Simulation summary

coesite (silicon dioxide) [C2/c] by G0W0+BSE => index of refraction at 589 nm (excitons included) 1.601 [lab value: refractive index 1.59 (coesite, mean of principal indices)]
MgLa2SiO6 [R-3] by HSE06+BSE => index of refraction at 589 nm (excitons included) 2.133
CdTiO3 [I4/mcm] by HSE06+BSE => index of refraction at 589 nm (excitons included) 2.668
strontium hafnate [Cmcm], uniaxial strain ∥ [100]: -1% by HSE06+BSE => index of refraction at 589 nm (excitons included) 1.806
Cu3AgAl4O8 [R-3m] by HSE06+BSE => index of refraction at 589 nm (excitons included) 2.440
CaTl2CdF6 [P4/mmm], at 3 GPa by HSE06+BSE => index of refraction at 589 nm (excitons included) 1.874
PbH3Br [Cmc21], at 5 GPa by HSE06+BSE => index of refraction at 589 nm (excitons included) 2.490
ordered Sr0.5Ca0.5Y2O4 [Amm2], (001) biaxial strain, ε = +2.4% by HSE06+BSE => index of refraction at 589 nm (excitons included) 2.050
CrVO4-type gallium orthophosphate, cell parameters taken from AlPO4 by G0W0+BSE => index of refraction at 589 nm (excitons included) 1.783 [lab value: unstrained GaPO4 (cristobalite type): refractive index 1.56 (at 589 nm)]
strontium orthostannate [I4/mmm], at 15 GPa by HSE06+BSE => index of refraction at 589 nm (excitons included) 2.008
LaLuAl2O6 [P4/mmm], at 12 GPa by HSE06+BSE => index of refraction at 589 nm (excitons included) 2.162
gold monoiodide [Cmcm] by HSE06+BSE => index of refraction at 589 nm (excitons included) 2.772
Mg3Al2SiO8 [Cm], +1% biaxial strain in (010), no Poisson relaxation by HSE06+BSE => index of refraction at 589 nm (excitons included) 1.793
Y3ScO6 [R-3] by HSE06+BSE => index of refraction at 589 nm (excitons included) 2.060
Ga2BN3 [Imm2], at 5 GPa by G0W0+BSE => index of refraction at 589 nm (excitons included) 2.388
SnZrO3 [Amm2], +1% biaxial strain in the (010) plane, other dimensions held by HSE06+BSE => index of refraction at 589 nm (excitons included) 2.594
Ge2N2O [Cmc21], +1.12% shear strain between [100] and [010] by HSE06+BSE => index of refraction at 589 nm (excitons included) 2.085 [lab value: Ge2N2O (phase not stated): refractive index 1.8 (film, GeO2 layer nitrided by long ammonia anneal)]